Calculated properties

[r2SCAN+rVV10] RbSrLaBr6 (P-31c): mean Bader basin volume (Rb) = 29.8 Å³, mean Bader basin volume (Sr) = 19.6 Å³, mean Bader basin volume (La) = 21.8 Å³, mean Bader basin volume (Br) = 46.2 Å³